Calculated properties

## tetragonal Co3 Mn3 Pt2 [P4mm], +1.2% [110] uniaxial strain
r2SCAN results
remark: not the ground state
net magnetic moment μ: 2.27 μB per atom

## Ga2AlAs3 [P3m1]
PBE results
hole effective mass (harmonic mean over directions): 0.108 m_0

## tetragonal Mn1 O6 Pb2 Ti1 [P4/mmm]
PET-OMat-S (machine-learned potential) results
incompressibility: 153 GPa

## hexagonal Sc6 Te2 V1 [P-62m]
PBEsol results
formation energy from the elements: -0.57 eV atom⁻¹